First-principles data

- Al5GaPAs5 (space group Pmm2), neutral Al-on-As antisite (site 5 of 5), 24-atom supercell: r2SCAN meta-GGA mean outward relaxation of the nearest neighbours around the defect 0.112 Å, maximum host-atom displacement Δr_max 0.146 Å
- Ag3CuI4 (space group I-42m), neutral Ag vacancy (site 2 of 2), 32-atom cell: r2SCAN meta-GGA mean outward relaxation of the nearest neighbours around the defect -0.141 Å, maximum host-atom displacement Δr_max 0.149 Å